Computed values

- Ag8Zn in I4/mmm: r2SCAN PDOS(EF) of silver 4d orbitals per eV per atom of Ag 0.036, PDOS(EF) of zinc 3d orbitals per eV per atom of Zn 0.004
- hexagonal Ir₃YbB₂ in #191: r2SCAN PDOS(EF) of ytterbium 5d orbitals per eV per atom of Yb 0.22, PDOS(EF) of ytterbium 4f orbitals per eV per atom of Yb 3.52, PDOS(EF) of iridium 5d orbitals per eV per atom of Ir 0.18, PDOS(EF) of boron 2p orbitals per eV per atom of B 0.062
- Ti2O in Cmcm: r2SCAN PDOS(EF) of titanium 3d orbitals per eV per atom of Ti 0.47, PDOS(EF) of oxygen 2p orbitals per eV per atom of O 0.036
- hexagonal Ni₃CaB₂ in #191: r2SCAN PDOS(EF) of calcium 3d orbitals per eV per atom of Ca 0.098, PDOS(EF) of nickel 3d orbitals per eV per atom of Ni 0.52, PDOS(EF) of boron 2p orbitals per eV per atom of B 0.32
- tetragonal IrRhLaAs₂ in #129: r2SCAN PDOS(EF) of lanthanum 5d orbitals per eV per atom of La 0.59, PDOS(EF) of lanthanum 4f orbitals per eV per atom of La 0.11, PDOS(EF) of rhodium 4d orbitals per eV per atom of Rh 0.76, PDOS(EF) of iridium 5d orbitals per eV per atom of Ir 0.38, PDOS(EF) of arsenic 4s orbitals per eV per atom of As 0.045, PDOS(EF) of arsenic 4p orbitals per eV per atom of As 0.31
- tetragonal IrY₃S₂ in #139: r2SCAN PDOS(EF) of yttrium 4d orbitals per eV per atom of Y 0.87, PDOS(EF) of iridium 5d orbitals per eV per atom of Ir 0.25, PDOS(EF) of sulfur 3p orbitals per eV per atom of S 0.069
- orthorhombic MnW₅Ta₆ in #71: r2SCAN PDOS(EF) of tantalum 5d orbitals per eV per atom of Ta 0.47, PDOS(EF) of tungsten 5d orbitals per eV per atom of W 0.54, PDOS(EF) of manganese 3d orbitals per eV per atom of Mn 1.22
- Ta3WMo in C2/m: r2SCAN PDOS(EF) of tantalum 5d orbitals per eV per atom of Ta 0.65, PDOS(EF) of tungsten 5d orbitals per eV per atom of W 0.64, PDOS(EF) of molybdenum 4d orbitals per eV per atom of Mo 0.56